Simulation summary

crystal, symmetry, case, theory, remark, result
Pca2_1 ZrO₂(111) ferroelectric capacitor with V(111) electrodes under short-circuit boundary conditions, -, "body-centred cubic V strained onto a film of 6 cation planes, atomically abrupt contacts, single-domain state, zero of polarisation at cubic fluorite", LDA on r2SCAN+rVV10 geometries, the same calculation in HSE06 missed its lab check; an electrode reconstructed, n-type SBH (polarization away from the interface) 0.68 eV; electron injection barrier at the electrode to which the polarization points 0.81 eV; EF − EV at the interface that the polarisation points away from 3.09 eV; hole SBH at the interface on the head side of the polarization vector 2.95 eV
amorphous InGaO_x (In/Ga = 1/2), -, "Ga atom (bonded to 4 O at 1.84 to 1.93 Å), pristine, quenched model 8", LAK on r2SCAN geometries, such values missed their lab check; a learned potential made the glass, gallium-71 quadrupolar coupling C_Q 21.4 MHz
trigonal YOF, -, Er_Y center, DD-RSH-CAM, the carriers may be the host's own; a charge may not be stable; a further charge may be stable, lower limit of the stable charge states -2 e
α-cristobalite SiO₂(101) with 4.9 Q3 silanols (single Si-OH) per nm², -, "reaction O-SiH2(NEt2)* + OH → O-SiH(NEt2)(OH)* + H (ligand's substitution by a radical; following O-H* + SiH2(NEt2)2 → O-SiH2(NEt2)* + HNEt2; the grafted Si is bonded to one O of the surface), 1.63 nm² simulation cell", HSE06-D3(BJ)//r2SCAN+rVV10, not checked against measurements; an electron probably moves on adsorption; the surface has already gained unpaired spins, "adsorption energy prior to reaction, negative for binding -2.18 eV"
interstitial B at the metastable form of the coincidence interface of C54 TiSi2(001) with N-terminated TiN(111), -, "1 solute per 1.38 nm², 7:19 surface-cell coincidence, twist 4.2°, TiN strain -3.1% and -3.6%, axes set so that a < b < c", RPBE, "the same calculation in r2SCAN missed its lab check; an idealized interface, with no sites tried inside the TiN; the clean interface may be only metastable; the fracture surfaces are metastable; may depend strongly on the coverage; the host has moments that may be an artifact; the conductor would break within itself first", "change in ideal work of separation per segregant atom, Rice-Wang thermodynamic model, segregant on the TiSi₂ fracture surface (negative if embrittling) -0.28 eV"
"loss of one H atom from adsorbed CH₃CH₂O to the Pt(111) surface, leaving CH₃CHO* and H*", -, -, harmonic transition-state theory on optB88-vdW//rev-vdW-DF2, the same calculation in rev-vdW-DF2 missed its lab check on barriers, "log10 kf(200 °C) in s⁻¹ 12.4; log10 kf(300 °C) in s⁻¹ 12.5; log10 kf(400 °C) in s⁻¹ 12.6; log₁₀(k_−1/s⁻¹), reverse step, per site with θ = 1 for each reacting adsorbate, T = 300 °C 8.9"
TiC, Fm3̄m, "bound He–vacancy pair, with the vacancy on the Ti site,, He at Ti vacancy, 5 Ti and 14 C neighbours, host C displaced off lattice sites, vacancy formation included, He gas and elemental Ti references", r2SCAN+rVV10 on rescaled r2SCAN geometries, not checked against measurements, dissolution energy neglecting zero-point vibrations 8.35 eV; zero-point-corrected dissolution energy (zero-point term from r²SCAN) 8.41 eV
gaseous NbPhCl4, -, name: tetrachloro(phenyl)niobium, ωB97X-D3(BJ), -, Hirshfeld charge on Nb 0.74 e; Hirshfeld charge of the Ph ligand -0.06 e; least positive chlorine partial atomic charge (Hirshfeld) -0.19 e; highest net charge on an individual chlorine atom from Hirshfeld population analysis -0.15 e